Al₂In₂La (I4/mmm, #139)
functional: HSE06
remark: doubtful: it includes the strain energy of another functional's geometry
formation enthalpy: -0.3 eV per atom